r2SCAN on r2SCAN+rVV10 geometries predicts that a surface N atom (bonded to 5 Ti, and to Mg of the adsorbate; 0.1 Å above the adsorbate-free surface's top heavy atom) beside intact adsorbed MgCp2 on bare TiN(100) (coverage 0.86 per nm²) (remark: partly dissociated, with a bond stretched by over 18%) has a Bader charge of N (ground state) of -1.98 e and a Bader charge of N (with the core hole, counting its charge) of -1.62 e.
r2SCAN meta-GGA predicts that a N–Sc defect pair (N_{i}–Sc_{Al}) in w-aluminum nitride (in the q = -1 charge state) has a Bader charge of N (one atom 1.0 Å from the defect's centre) of -1.48 e, a Bader charge of N (one atom 1.5 Å from the defect's centre) of -1.48 e, a Bader charge of N (mean over 2 atoms 2.4 Å from the defect's centre) of -2.28 e, a Bader charge of Al (one atom 2.4 Å from the defect's centre) of 2.42 e, a Bader charge of Al (one atom 2.5 Å from the defect's centre) of 2.39 e and a Bader charge of N (one atom 2.9 Å from the defect's centre) of -2.29 e.
r2SCAN meta-GGA predicts that a Sc–N defect pair (ScHf–NO) in HfZrO4 (HZO) (space group Pc) (polar orthorhombic phase, Hf and Zr in alternate (001) planes, charge +2, on the O site with 2 Hf at 2.04 to 2.13 Å and 1 Zr at 2.17 Å, atom: N with 2 O at 1.47 Å, 1 Sc at 2.09 Å and 1 Hf at 2.26 Å, part of the defect) has a Bader charge of N (ground state) of -0.26 e.
r2SCAN on r2SCAN+rVV10 geometries predicts that a surface N atom (bonded to 2 H and Si, and to Al of the adsorbate; donating an H bond to N; 0.3 Å below the adsorbate-free surface's top heavy atom) beside the adsorbed product of the step N-H* + AlMe2(OiPr) → N-AlMe(OiPr)* + CH4 on α-cristobalite SiO2(101) surface with 4.9 NH2 groups per nm² (adsorbate coverage of 0.61 per nm²) (remark: one of several forms of this termination; the surface is metastable, as it has a lower form; the product may have lower forms) has a Bader charge of N (ground state) of -1.71 e and a Bader charge of N (with the core hole, counting its charge) of -1.48 e.
r2SCAN meta-GGA gives a C–Al defect pair (CB–AlB) in hexagonal boron nitride (defect charge +1, lattice constants taken from experiment) a Bader charge of N (one atom 0.8 Å from the defect's centre) of -1.85 e, a Bader charge of N (one atom 1.9 Å from the defect's centre) of -1.80 e, a Bader charge of N (one atom 2.1 Å from the defect's centre) of -2.24 e, a Bader charge of B (one atom 2.2 Å from the defect's centre) of 2.22 e, a Bader charge of B (one atom 2.3 Å from the defect's centre) of 2.21 e and a Bader charge of N (one atom 2.6 Å from the defect's centre) of -1.83 e.
r2SCAN on r2SCAN+rVV10 geometries predicts that an N atom (in C9H17N2Zr; bonded to 2 C and Zr, and to Hf of the surface) of the adsorbed product of the step O-H* + ZrCp(NMe2)3 → O-Zr(C5H5)(NMe2)2* + HNMe2 on amorphous HfO2 with a surface OH density of 6.7 nm⁻² (adsorbate coverage of 0.84 per nm²) (remark: one small patch, and a learned potential made the glass; the product may have lower forms) has a Bader charge of N (ground state) of -1.28 e, a Bader charge of N (with the core hole, counting its charge) of -1.21 e and an adsorbate's gain of Bader electrons with the core hole (which overstates the charge transfer) of 0.19.
r2SCAN on r2SCAN+rVV10 geometries predicts that an N atom (in C2H6N; bonded to 2 C, and to Ge of the surface) of the adsorbed product of the step Zr(NMe2)4 → Zr(NMe2)3* + NMe2* on clean Ge(100)-p(2×2) with buckled dimers (adsorbate coverage of 0.78 per nm²) (remark: the product may have lower forms) has a Bader charge of N (ground state) of -1.25 e, a Bader charge of N (with the core hole, counting its charge) of -1.19 e and an adsorbate's gain of Bader electrons with the core hole (which overstates the charge transfer) of 0.31.
r2SCAN on r2SCAN+rVV10 geometries gives an N atom (bonded to C and W, and to Ti of the surface) of intact adsorbed W(NtBu)2(NMe2)2 on clean C54-TiSi2(001) (adsorbate coverage of 0.64 per nm²) (remark: the thin slab distorts; the surface is metastable, as it has a lower form; partly dissociated, with a bond stretched by over 18%; a bond of the surface opens) a Bader charge of N (ground state) of -1.26 e, a Bader charge of N (with the core hole, counting its charge) of -1.20 e and an adsorbate's gain of Bader electrons with the core hole (which overstates the charge transfer) of 0.82.